Simulation summary

r2SCAN+U run on CaNi(AsO4)(OH) (P212121) finished: As 4p electron count per atom (filled states) = 1.2, barycentre of the filled part of the As 4p band referenced to the valence band edge Ev = -5.67 eV, O 2p electron count per atom (filled states) = 5.1, barycentre of the filled part of the O 2p band referenced to the valence band edge Ev = -3.48 eV
r²SCAN run on rhombohedral ThZnPN (R-3m) finished: Th 6d electron count per atom (filled states) = 2.0, barycentre of the filled part of the Th 6d band referenced to the valence band edge Ev = -3.32 eV, Th 5f electron count per atom (filled states) = 0.6, barycentre of the filled part of the Th 5f band referenced to the valence band edge Ev = -1.87 eV, Zn 3d electron count per atom (filled states) = 10, barycentre of the filled part of the Zn 3d band referenced to the valence band edge Ev = -7.08 eV
r2SCAN+U run on Ca2La2CuTi3O12 (P4/mmm) finished: Ti 3d electron count per atom (filled states) = 1.9, barycentre of the filled part of the Ti 3d band referenced to the valence band edge Ev = -4.61 eV, O 2p electron count per atom (filled states) = 5.0, barycentre of the filled part of the O 2p band referenced to the valence band edge Ev = -3.56 eV
r²SCAN run on monoclinic ZrTiPd2Sn2 intermetallic (Pm) finished: Sn 5s electron count per atom (filled states) = 1.4, barycentre of the filled part of the Sn 5s band referenced to the valence band edge Ev = -7.56 eV, Sn 5p electron count per atom (filled states) = 3.1, barycentre of the filled part of the Sn 5p band referenced to the valence band edge Ev = -2.47 eV
r²SCAN run on cubic barium titanium tin oxide Ba2TiSnO6 (Fm-3m) finished: Ba 5p electron count per atom (filled states) = 5.9, barycentre of the filled part of the Ba 5p band referenced to the valence band edge Ev = -10.14 eV, Ti 3d electron count per atom (filled states) = 2.0, barycentre of the filled part of the Ti 3d band referenced to the valence band edge Ev = -2.86 eV, Sn 5s electron count per atom (filled states) = 0.6, barycentre of the filled part of the Sn 5s band referenced to the valence band edge Ev = -6.48 eV
r²SCAN run on SnP4O11 (P21/c) finished: Sn 5s electron count per atom (filled states) = 1.9, barycentre of the filled part of the Sn 5s band referenced to the valence band edge Ev = -2.70 eV, Sn 5p electron count per atom (filled states) = 0.8, barycentre of the filled part of the Sn 5p band referenced to the valence band edge Ev = -5.07 eV, P 3p electron count per atom (filled states) = 1.1, barycentre of the filled part of the P 3p band referenced to the valence band edge Ev = -6.90 eV
r2SCAN+rVV10 run on LiGeSbTe3 (P3m1) finished: Ge 4s electron count per atom (filled states) = 1.9, barycentre of the filled part of the Ge 4s band referenced to the valence band edge Ev = -7.32 eV, Ge 4p electron count per atom (filled states) = 2.1, Sb 5s electron count per atom (filled states) = 1.9, barycentre of the filled part of the Sb 5s band referenced to the valence band edge Ev = -8.87 eV, Sb 5p electron count per atom (filled states) = 2.7
r²SCAN run on AgMoO2(AsO4) (P212121) finished: Ag 4d electron count per atom (filled states) = 9.9, barycentre of the filled part of the Ag 4d band referenced to the valence band edge Ev = -0.89 eV, Mo 4d electron count per atom (filled states) = 3.4, barycentre of the filled part of the Mo 4d band referenced to the valence band edge Ev = -4.71 eV, As 4s electron count per atom (filled states) = 0.5, barycentre of the filled part of the As 4s band referenced to the valence band edge Ev = -9.24 eV
r²SCAN run on triclinic Au7Al2Sn2 intermetallic (P-1) finished: Au 5d electron count per atom (filled states) = 9.7, centroid of the occupied Au 5d PDOS (EF = 0) = -4.98 eV, Al 3p electron count per atom (filled states) = 2.4, centroid of the occupied Al 3p PDOS (EF = 0) = -4.36 eV, Sn 5s electron count per atom (filled states) = 1.7, centroid of the occupied Sn 5s PDOS (EF = 0) = -6.90 eV
r²SCAN run on tetragonal scandium zirconium ruthenium silicide ScZr2Ru5Si2 (P4/mbm) finished: Si 3p electron count per atom (filled states) = 2.6, centroid of the occupied Si 3p PDOS (EF = 0) = -4.34 eV
r²SCAN run on tetragonal palladium silver germanide Pd5AgGe (P4/mmm) finished: Pd 4d electron count per atom (filled states) = 9.4, centroid of the occupied Pd 4d PDOS (EF = 0) = -2.50 eV, Ag 4d electron count per atom (filled states) = 9.8, centroid of the occupied Ag 4d PDOS (EF = 0) = -4.26 eV, Ge 4s electron count per atom (filled states) = 1.4, centroid of the occupied Ge 4s PDOS (EF = 0) = -9.51 eV
r²SCAN run on hexagonal Zr3CoNiPdAl3 (P-6) finished: Pd 4d electron count per atom (filled states) = 9.2, centroid of the occupied Pd 4d PDOS (EF = 0) = -3.90 eV, Al 3p electron count per atom (filled states) = 2.4, centroid of the occupied Al 3p PDOS (EF = 0) = -2.83 eV
r²SCAN run on cubic ScTiNiIr intermetallic (F-43m) finished: Ir 5d electron count per atom (filled states) = 8.0, centroid of the occupied Ir 5d PDOS (EF = 0) = -3.65 eV
r²SCAN run on monoclinic Hf2CoRhBi2 intermetallic (Pm) finished: Bi 6s electron count per atom (filled states) = 1.6, barycentre of the filled part of the Bi 6s band referenced to the valence band edge Ev = -11.73 eV, Bi 6p electron count per atom (filled states) = 3.6, barycentre of the filled part of the Bi 6p band referenced to the valence band edge Ev = -3.61 eV
r²SCAN run on MgPd6Ag5 (Cmmm) finished: Pd 4d electron count per atom (filled states) = 9.5, centroid of the occupied Pd 4d PDOS (EF = 0) = -2.09 eV, Ag 4d electron count per atom (filled states) = 9.8, centroid of the occupied Ag 4d PDOS (EF = 0) = -4.38 eV
r2SCAN+rVV10 run on monoclinic copper cadmium chloride Cu2Cd3Cl8 (C2/m) finished: Cu 3d electron count per atom (filled states) = 9.8, barycentre of the filled part of the Cu 3d band referenced to the valence band edge Ev = -0.62 eV, Cd 4d electron count per atom (filled states) = 10, barycentre of the filled part of the Cd 4d band referenced to the valence band edge Ev = -8.53 eV, Cl 3p electron count per atom (filled states) = 5.6, barycentre of the filled part of the Cl 3p band referenced to the valence band edge Ev = -3.80 eV
r2SCAN+rVV10 run on triclinic C15H14N4O6 (P-1) finished: N 2p electron count per atom (filled states) = 2.5, barycentre of the filled part of the N 2p band referenced to the valence band edge Ev = -6.67 eV
r2SCAN+rVV10 run on monoclinic TiTeSe (C2/m) finished: Ti 3d electron count per atom (filled states) = 2.7, centroid of the occupied Ti 3d PDOS (EF = 0) = -2.70 eV, Te 5s electron count per atom (filled states) = 1.8, centroid of the occupied Te 5s PDOS (EF = 0) = -11.09 eV, Te 5p electron count per atom (filled states) = 4.3, centroid of the occupied Te 5p PDOS (EF = 0) = -2.61 eV
r²SCAN run on NiRh4CuGa2 (P4/mmm) finished: Ni 3d electron count per atom (filled states) = 8.6, centroid of the occupied Ni 3d PDOS (EF = 0) = -2.43 eV, Rh 4d electron count per atom (filled states) = 8.4, centroid of the occupied Rh 4d PDOS (EF = 0) = -2.54 eV, Cu 3d electron count per atom (filled states) = 9.7, centroid of the occupied Cu 3d PDOS (EF = 0) = -2.41 eV
r²SCAN run on Y4AsP3 (Cmmm) finished: Y 4d electron count per atom (filled states) = 1.9, As 4s electron count per atom (filled states) = 1.5, centroid of the occupied As 4s PDOS (EF = 0) = -10.28 eV, As 4p electron count per atom (filled states) = 4.0, centroid of the occupied As 4p PDOS (EF = 0) = -2.13 eV, P 3p electron count per atom (filled states) = 4.0
r²SCAN run on tetragonal hafnium cobalt boride HfCo4B4 (P42/n) finished: Hf 5d electron count per atom (filled states) = 2.9, centroid of the occupied Hf 5d PDOS (EF = 0) = -3.65 eV, Co 3d electron count per atom (filled states) = 7.8, centroid of the occupied Co 3d PDOS (EF = 0) = -2.64 eV, B 2p electron count per atom (filled states) = 2.7, centroid of the occupied B 2p PDOS (EF = 0) = -4.99 eV
r²SCAN run on Na2CeNpN4 (P2/m) finished: Np 5f electron count per atom (filled states) = 3.8, barycentre of the filled part of the Np 5f band referenced to the valence band edge Ev = -1.24 eV, N 2p electron count per atom (filled states) = 3.8, barycentre of the filled part of the N 2p band referenced to the valence band edge Ev = -2.04 eV
r²SCAN run on Ho3Cu4Sn4 (Immm) finished: Sn 5p electron count per atom (filled states) = 3.2, centroid of the occupied Sn 5p PDOS (EF = 0) = -2.83 eV
r²SCAN run on tetragonal NbNiRhCu intermetallic (I-4m2) finished: Cu 3d electron count per atom (filled states) = 9.7, centroid of the occupied Cu 3d PDOS (EF = 0) = -3.22 eV